formula & symmetry & case & method & remark & result & lab value \\
\hline
CdZnO2 & R3m & (11-20) surface, 10.1 Å film & PBE+D3(BJ) & - & electron affinity 4.73 eV & - \\
zinc-blende GaN & F-43m & neutral N interstitial, 32-atom cell, N-rich & LDA & - & defect formation energy 4.62 eV & - \\
Ga5P2As2Sb & Cm & - & PBEsol & without LO-TO splitting & top optical phonon 354 cm⁻¹ & - \\
MnPtSe$_4$ & - & free-standing 2D crystal & PBE & - & ionization potential 5.34 eV & - \\
dicalcium nitride (Ca$_2$N) & R-3m & (11-20) surface plane, slab thickness = 8.9 Å & r²SCAN & - & work function 2.26 eV & Ca2N (R-3m): work function 2.6 eV (plane perpendicular to the anionic electron layer) \\
Hf$_2$TiN$_3$ & P-3m1 & (10-10) surface plane, slab thickness = 8.1 Å & PBE & - & work function 4.03 eV & - \\
IrPd & R-3m & - & PBE & - & density of states within about 0.2 eV of the Fermi level 1.310 states/eV per atom; mean Fermi velocity 3.817 10⁵ m/s & - \\
beta-silicon nitride & P6$_3$/m & (0001) surface plane, slab thickness = 5.9 Å & PBE & - & surface energy 2.57 J/m² & Si3N4 (phase not stated): mean surface energy 1.8 J/m² (powder, clean, not oxidised) \\